DFT results

Formula & Case & Method & QTAIM charge of the Ce atom with the defect in the -1 charge state [e] & QTAIM charge of the Ce atom with the defect in the -2 charge state [e] \\
\hline
2H-MoSe$_{2}$ & Ce dopant on a Mo site & r2SCAN+rVV10 & 1.53 & 1.50 \\